Simulation summary

Crystal  Space group  experiment  Method  Formation energy [eV/atom]
NaCsAs2O6  P1  -  r²SCAN  -1.63
Ba2ScIrO6  Fm-3m  -  PBE  -2.38
Ge2Te3  P1  -  r2SCAN+rVV10  -0.04
AgBiOS  Pmn21  -  HSE06  -0.61
HgRb2SiTe4  I-42m  -  HSE06  -0.64
Co2SiO4  I-42d  Co2SiO4 (Pnma): formation enthalpy = -2.19 eV/atom (single crystal, 298 K)  r²SCAN  -1.92
KAsO2  Pbcm  -  r²SCAN  -1.67
Hf2BTe2  R-3m  -  r2SCAN+rVV10  -0.78
low-cristobalite aluminium phosphate  C2221  AlPO4 (phase not stated): formation enthalpy = -1733.8 kJ/mol (single crystal, 298 K)  r2SCAN+U  -2.95
Si2BON3  Ima2  -  r²SCAN  -1.64
Lu2LiRbO4  Amm2  -  r2SCANh  -2.98
Ni2Sr2Li2N3  I4/mmm  -  r²SCAN  -0.57
CoPdH2  R-3m  -  r²SCAN  0.03
Na2SiBr6  Fm-3m  -  optB86b-vdW  -0.97
YTi2Ge  Cmcm  -  PBE  -0.55
FeHfCl6  P-31c  -  r2SCAN+rVV10  -1.80
alpha-platinum(IV) oxide  P-3m1  PtO2 (phase not stated): formation enthalpy = -134 kJ/mol (298 K)  r²SCAN  -0.57
NiPrBaO4  Amm2  -  r²SCAN  -2.54
AlCuCe  P-62m  -  PBE  -0.33
Ba3Ag2AuSb3  Cmcm  -  PBE  -0.85
CuAg2O2  Immm  -  HSE06  -0.23
MnSe (manganese(II) selenide)  Pa-3  MnSe (cubic, Fm-3m): formation enthalpy = -149 kJ/mol (298 K)  r²SCAN  -0.85
PtI2 (platinum diiodide)  P-1  PtI2 (phase not stated): formation enthalpy = -17 kJ/mol (298.15 K)  r2SCAN+rVV10  -0.12
NaNO3 (sodium nitrate)  Pnma  NaNO3 (R-3c): formation enthalpy = -467 kJ/mol (298 K)  r2SCAN+rVV10  -1.03